Calculated properties

* InVF4 in C2/c, monoclinic: hybrid DFT (HSE06) calculated least direct gap 2.14 eV
* AgFeBr5 in C2/c, monoclinic: hybrid DFT (HSE06) calculated least direct gap 0.54 eV
* C11H15N5S in P-1, triclinic: hybrid DFT (HSE06) calculated least direct gap 4.10 eV, calculated band gap with spin-orbit coupling 4.08 eV
* C12H14MnN4O14 in P-1, triclinic: hybrid DFT (HSE06) calculated least direct gap 1.54 eV
* BaLu2Si3O10 in P2_1/m, monoclinic: hybrid DFT (HSE06) calculated least direct gap 6.58 eV, calculated band gap with spin-orbit coupling 6.54 eV
* NiSnF6 in R-3, rhombohedral: hybrid DFT (HSE06) calculated least direct gap 5.43 eV, calculated band gap with spin-orbit coupling 5.40 eV
* AmZr2F11 in Ibam: DFT (r2SCAN) calculated least direct gap 0.91 eV, calculated band gap with spin-orbit coupling 0.45 eV
* TlCdFe2Cl8 in P1, triclinic: hybrid DFT (HSE06) calculated least direct gap 2.59 eV, calculated band gap with spin-orbit coupling 1.49 eV
* BaPbO3 in Imma: hybrid DFT (HSE06) calculated least direct gap 0.50 eV, calculated band gap with spin-orbit coupling 0.48 eV, calculated least direct gap with spin-orbit coupling 0.48 eV
* LiNiIrO4 in Imma: hybrid DFT (HSE06) calculated least direct gap 0.78 eV
* C13H16O3 in P2_1, monoclinic: hybrid DFT (HSE06) calculated least direct gap 4.88 eV, calculated band gap with spin-orbit coupling 4.88 eV
* Na3ThF7 in Cm, monoclinic: DFT (r2SCAN) calculated least direct gap 6.76 eV, calculated band gap with spin-orbit coupling 6.43 eV
* NaPd6InO8 in Pm-3, cubic: hybrid DFT (HSE06) calculated least direct gap 0.57 eV, calculated band gap with spin-orbit coupling 0.49 eV, calculated least direct gap with spin-orbit coupling 0.49 eV
* Rb3Cu2CdCl9 in P-3m1, trigonal: hybrid DFT (HSE06) calculated least direct gap 0.76 eV
* AgTeOF3 in P4_2/n, tetragonal: DFT (r2SCAN) calculated least direct gap 3.33 eV, calculated band gap with spin-orbit coupling 3.25 eV
* Li2Ca3PuO6 in C2/m, monoclinic: hybrid DFT (HSE06) calculated least direct gap 3.64 eV
* GaTaF6 in Fm-3m, cubic: hybrid DFT (HSE06) calculated least direct gap 5.34 eV, calculated band gap with spin-orbit coupling 5.23 eV, calculated least direct gap with spin-orbit coupling 5.23 eV
* Er2B2O5Cl2 in Pbam, orthorhombic: hybrid DFT (HSE06) (remark: 4f levels left out) calculated least direct gap 6.62 eV
* Ac4N2Te2Se in C2/m, monoclinic: r2SCAN+rVV10 calculated least direct gap 1.18 eV, calculated band gap with spin-orbit coupling 1.06 eV
* LiLaNp2O8 in Cmmm, orthorhombic: hybrid DFT (HSE06) calculated least direct gap 3.38 eV
* InCr5S8 in C2/m, monoclinic: hybrid DFT (HSE06) calculated least direct gap 2.22 eV
* PdHfF6 in R-3, rhombohedral: DFT (r2SCAN) calculated least direct gap 2.64 eV, calculated band gap with spin-orbit coupling 2.52 eV
* La2OSe2 in Pnma, orthorhombic: hybrid DFT (HSE06) calculated least direct gap 2.56 eV, calculated band gap with spin-orbit coupling 2.53 eV
* AgAlSeS in I2_12_12_1, orthorhombic: GW (G0W0 from r2SCAN) calculated least direct gap 3.04 eV, quasiparticle weight at valence top 0.77, quasiparticle weight at conduction bottom 0.81, calculated band gap with spin-orbit coupling 2.96 eV, calculated least direct gap with spin-orbit coupling 3.02 eV